Computed values

La2I [#194], ISPIN = 1
functional: r²SCAN+rVV10
theoretical energy gap: 0.0 eV

Re3W2ScB4 [#47]
functional: r2SCAN
ρ: 14.74 g/cm3
atomization energy per atom: 7.10 eV atom⁻¹
density of states at the Fermi level: 0.53 per eV per atom

Ca2ThMn4Ge4 [I4/mmm]
functional: r2SCAN
largest local moment: 3.68 μB
μ_0M_s: 0.00 T
abs(P(E_F)): 0.0 %
min(E_non-FM) − E_FM: -165 meV per magnetic atom

VAg2RbS4 [#40], gap: HSE06, wavelength: 589, thickness: 500
functional: r²SCAN+rVV10 with independent particles and HSE06's gap, at long wavelengths
long-wavelength refractive index (IPA): 2.43
zero-frequency birefringence at the independent-particle level: 0.116

TaNaN2 [#166]
functional: r2SCAN
theoretical minimum direct band gap: 2.21 eV

K2MoO4 [Fd-3m]
functional: r2SCAN
heat of formation: -2.2 eV atom⁻¹
experimental value: K2MoO4 (C2/m): formation enthalpy = -1498.7 kJ/mol, or -2.219 eV/atom (298 K)

ThNaKF6 [#147]
functional: r2SCAN
heat of formation: -3.9 eV atom⁻¹

natrochalcite (Cu2NaH3S2O10)
functional: a study of an altermagnet's splitting in HSE06 (with r²SCAN's k-mesh correction)
remark: from a coarse k-mesh
average altermagnetic spin splitting (HSE06): 0.036 eV

K2PdRhF6 [I4/m]
functional: r2SCAN
theoretical energy gap: 0.7 eV

B3O4F [Pna21]
functional: DD-r²SCANH
theoretical energy gap: 13.1 eV

ZrIn2Br6 [#225]
functional: HSEsol
net spin moment: 0.0 μB/atom

CaTlF5 [#123]
functional: r2SCAN
mean atomic volume: 12 Å³/atom

Mn4NaHO4 [#82]
functional: HSE06
mean atomic volume: 13 Å³/atom

C4N2Cl6 [#12]
functional: r²SCAN+D4
heat of formation: 0.0 eV atom⁻¹

Mn2CaBr6 [#58]
functional: r²SCAN+U+rVV10
largest local moment: 4.56 μB
μ_0M_s: 0.00 T
min(E_non-FM) − E_FM: -15 meV per magnetic atom

tetragonal Ni12P5
functional: r2SCAN
net spin moment: 0.0 μB/atom

IrBa [#63], ISPIN = 1
functional: r2SCAN
mean atomic volume: 31 Å³/atom

FeOCl-type TiOCl [#59]
functional: HSE06
largest local moment: 0.68 μB
μ_0M_s: 0.00 T
min(E_non-FM) − E_FM: -13 meV per magnetic atom

VSbO4 [I41md]
functional: spin-polarised G0W0@HSE06
separation between the conduction band edge and the lowest unoccupied d level in G₀W₀ starting from HSE06: 1.18 eV

CaPtC2N2 [#63]
functional: r2SCAN
mean atomic volume: 17 Å³/atom

FeAg3Cl6 [#14]
functional: r²SCAN+rVV10
ρ: 4.79 g/cm3
formation energy ΔE_cp relative to the most competing phases: 18 meV atom⁻¹
atomization energy per atom: 3.08 eV atom⁻¹

Cu2SiSe2S [#9]
functional: HSE06
net spin moment: 0.0 μB/atom

Mn2AgTlTe4 [#74]
functional: r²SCAN+rVV10
largest local moment: 4.34 μB
μ_0M_s: 0.45 T
abs(P(E_F)): 79 %
min(E_non-FM) − E_FM: 36 meV per magnetic atom

CdPbF6 [#148]
functional: r²SCAN+rVV10
shear modulus G: 15 GPa
tensile modulus: 38 GPa